DFT results

r²SCAN+rVV10 predicts that an adsorbed silver cluster of 3 atoms on clean RuO₂(110) (lowest form found, unreacted with the surface) (remark: this method missed its lab check; the slab's magnetism may be an artefact) has a binding energy per atom against isolated adatoms (positive if bound) of 0.73 eV, an energy to detach one atom as an isolated adatom of 1.00 eV, an energy per atom relative to the bulk metal of 0.73 eV and a binding energy per atom against free atoms (positive if bound) of 2.44 eV.
r²SCAN+rVV10 predicts that Sn_4 cluster on Ru(0001) fully covered with H occupying the fcc hollow sites (lowest form found, unreacted with the surface) (remark: this method missed its lab check; includes the adatoms' reaction with the surface's H) has a binding energy per atom against isolated adatoms (positive if bound) of 0.06 eV and an energy to detach one atom as an isolated adatom of 0.12 eV.
PBEsol gives a 6-atom In cluster on monolayer MoTe2 (lowest form found, unreacted with the surface) (remark: the same calculation in r2SCAN+rVV10 missed its lab check) a binding energy per atom against isolated adatoms (positive if bound) of 0.66 eV, a binding energy per atom against free atoms (positive if bound) of 1.95 eV, an energy to split into adsorbed clusters of 4 and 2 atoms of 1.32 eV and an energy to split into adsorbed clusters of 3 and 3 atoms of 1.90 eV.
rev-vdW-DF2 predicts that Ir_3 cluster on hydroxylated α-Al₂O₃(0001) with 15.3 bridging OH groups per nm² (lowest form found, unreacted with the surface) (remark: the same calculation in r2SCAN+rVV10 missed its lab check; the intact adatom is only metastable) has a binding energy per atom against isolated adatoms (positive if bound) of 2.23 eV and an energy to detach one atom as an isolated adatom of 3.28 eV.
r²SCAN+rVV10 gives cobalt cluster (4 atoms) on SiO₂ (α-cristobalite, (101) surface, 4.9 Si-H per nm²) (lowest form found, unreacted with the surface) (remark: this method missed its lab check; rests on an intact structure that is metastable against reacting with the surface) a binding energy per atom against isolated adatoms (positive if bound) of 1.94 eV, an energy to detach one atom as an isolated adatom of 2.95 eV, a binding energy per atom against free atoms (positive if bound) of 2.38 eV and an energy to split into adsorbed clusters of 2 and 2 atoms of 3.14 eV.
PBEsol gives a 6-atom Ti cluster on bare RuAl(110) (lowest form found, unreacted with the surface) (remark: the same calculation in r2SCAN+rVV10 missed its lab check) a binding energy per atom against isolated adatoms (positive if bound) of -0.33 eV, an energy to detach one atom as an isolated adatom of -0.39 eV, an energy per atom relative to the bulk metal of -0.42 eV, a binding energy per atom against free atoms (positive if bound) of 6.25 eV, an energy to split into adsorbed clusters of 4 and 2 atoms of -0.37 eV and an energy to split into adsorbed clusters of 3 and 3 atoms of -0.58 eV.
r²SCAN+rVV10 predicts that Ni_n (n = 3) on bare rutile-phase TiO₂(110) (lowest form found, unreacted with the surface) (remark: this method missed its lab check; depends on the slab's thickness) has a binding energy per atom against isolated adatoms (positive if bound) of 0.48 eV, an energy to detach one atom as an isolated adatom of 0.76 eV, an energy per atom relative to the bulk metal of 1.73 eV and a binding energy per atom against free atoms (positive if bound) of 3.12 eV.
HSE06+D3(BJ)//r²SCAN+rVV10 predicts that Mo_2/h-La₂O₃(0001) (bare) (lowest form found, unreacted with the surface) (remark: the same calculation in r2SCAN+rVV10 missed its lab check) has a binding energy per atom against isolated adatoms (positive if bound) of 1.35 eV, an energy to detach one atom as an isolated adatom of 2.69 eV and a binding energy per atom against free atoms (positive if bound) of 2.43 eV.
r²SCAN+rVV10 predicts that Nb_3 cluster adsorbed on Ag(111) (lowest form found, unreacted with the surface) (remark: this method missed its lab check) has a binding energy per atom against isolated adatoms (positive if bound) of 1.81 eV, an energy to detach one atom as an isolated adatom of 2.58 eV, an energy per atom relative to the bulk metal of 2.39 eV and a binding energy per atom against free atoms (positive if bound) of 4.37 eV.
r²SCAN+rVV10 predicts that a 5-atom Co nanocluster on β-Si₃N₄(101̄0) whose surface holds 4.5 NH₂ and 4.5 NH per nm² (lowest form found, unreacted with the surface) (remark: this method missed its lab check; may include a change of the surface itself; rests on an intact structure that is metastable against reacting with the surface; the program warned about an electronic state) has a binding energy per atom against isolated adatoms (positive if bound) of 1.44 eV.
rev-vdW-DF2 predicts that a 5-atom Pt cluster on monolayer 1T-PtSe2 (lowest form found, unreacted with the surface) (remark: the same calculation in r2SCAN+rVV10 missed its lab check; rests on an intact structure that is metastable against reacting with the surface) has a binding energy per atom against isolated adatoms (positive if bound) of 0.93 eV, an energy to detach one atom as an isolated adatom of 1.43 eV, an energy per atom relative to the bulk metal of 1.76 eV and an energy to split into adsorbed clusters of 3 and 2 atoms of 2.33 eV.
PBEsol predicts that Nb_4 cluster adsorbed on Al(111) (lowest form found, unreacted with the surface) (remark: the same calculation in r2SCAN+rVV10 missed its lab check; rests on an intact structure that is metastable against reacting with the surface) has a binding energy per atom against isolated adatoms (positive if bound) of 1.58 eV, an energy to detach one atom as an isolated adatom of 1.73 eV, an energy per atom relative to the bulk metal of 1.60 eV and an energy to split into adsorbed clusters of 2 and 2 atoms of 1.49 eV.
r²SCAN+rVV10 gives a cluster of 6 silver atoms on an octahedrally coordinated (1T) SnS₂ monolayer (lowest form found, unreacted with the surface) (remark: this method missed its lab check) a binding energy per atom against isolated adatoms (positive if bound) of 0.35 eV, an energy to detach one atom as an isolated adatom of 0.59 eV, an energy per atom relative to the bulk metal of 1.06 eV, a binding energy per atom against free atoms (positive if bound) of 2.11 eV, an energy to split into adsorbed clusters of 4 and 2 atoms of 1.26 eV and an energy to split into adsorbed clusters of 3 and 3 atoms of 0.92 eV.
rev-vdW-DF2 predicts that 4-atom Sb cluster on the clean buckled-dimer Si(100)-p(2×2) surface (lowest form found, unreacted with the surface) (remark: the same calculation in r2SCAN+rVV10 missed its lab check; the intact adatom is only metastable) has a binding energy per atom against isolated adatoms (positive if bound) of 0.60 eV and an energy to detach one atom as an isolated adatom of 1.25 eV.
rev-vdW-DF2 predicts that a 6-atom iron nucleus on the surface of monolayer MoSe₂ (lowest form found, unreacted with the surface) (remark: the same calculation in r2SCAN+rVV10 missed its lab check; rests on an intact structure that is metastable against reacting with the surface) has a binding energy per atom against isolated adatoms (positive if bound) of 1.23 eV, an energy to detach one atom as an isolated adatom of 2.23 eV, an energy per atom relative to the bulk metal of 1.95 eV, a binding energy per atom against free atoms (positive if bound) of 3.08 eV, an energy to split into adsorbed clusters of 4 and 2 atoms of 3.07 eV and an energy to split into adsorbed clusters of 3 and 3 atoms of 3.29 eV.
PBEsol predicts that an adsorbed indium cluster of 2 atoms on clean InP(110) (lowest form found, unreacted with the surface) (remark: the same calculation in r2SCAN+rVV10 missed its lab check; the flat form isn't level) has a binding energy per atom against isolated adatoms (positive if bound) of 0.15 eV, an energy to detach one atom as an isolated adatom of 0.31 eV and a binding energy per atom against free atoms (positive if bound) of 2.28 eV.
r²SCAN+rVV10 predicts that 5-atom Sn cluster on the clean buckled-dimer Ge(100)-p(2×2) surface (lowest form found, unreacted with the surface) (remark: this method missed its lab check; the flat form isn't level) has a binding energy per atom against isolated adatoms (positive if bound) of 0.36 eV, an energy to detach one atom as an isolated adatom of 0.31 eV, a binding energy per atom against free atoms (positive if bound) of 3.56 eV and an energy to split into adsorbed clusters of 3 and 2 atoms of 0.01 eV.
RPBE gives Mg_4 cluster adsorbed on Ir(111) (lowest form found, unreacted with the surface) (remark: the same calculation in r2SCAN+rVV10 missed its lab check) a binding energy per atom against isolated adatoms (positive if bound) of -0.08 eV, an energy to detach one atom as an isolated adatom of -0.20 eV, an energy per atom relative to the bulk metal of -0.77 eV, a binding energy per atom against free atoms (positive if bound) of 2.11 eV and an energy to split into adsorbed clusters of 2 and 2 atoms of -0.04 eV.
HSE06+D3(BJ)//r²SCAN+rVV10 gives a 6-atom Re cluster on monolayer WS2 (lowest form found, unreacted with the surface) (remark: the same calculation in r2SCAN+rVV10 missed its lab check; the intact adatom is only metastable) a binding energy per atom against isolated adatoms (positive if bound) of 3.15 eV.
HSE06+D3(BJ)//r²SCAN+rVV10 gives a 4-atom rhenium nucleus on the surface of monolayer MoS₂ (lowest form found, unreacted with the surface) (remark: the same calculation in r2SCAN+rVV10 missed its lab check; the intact adatom is only metastable; rests on an intact structure that is metastable against reacting with the surface) a binding energy per atom against isolated adatoms (positive if bound) of 2.45 eV.
rev-vdW-DF2 predicts that In_4 cluster on the hydroxylated (1̄11) surface of monoclinic HfO₂ with 2.3 nm⁻² terminal OH and 2.3 nm⁻² bridging OH (lowest form found, unreacted with the surface) (remark: the same calculation in r2SCAN+rVV10 missed its lab check) has a binding energy per atom against isolated adatoms (positive if bound) of 0.30 eV, an energy to detach one atom as an isolated adatom of 0.50 eV, a binding energy per atom against free atoms (positive if bound) of 1.67 eV and an energy to split into adsorbed clusters of 2 and 2 atoms of 0.44 eV.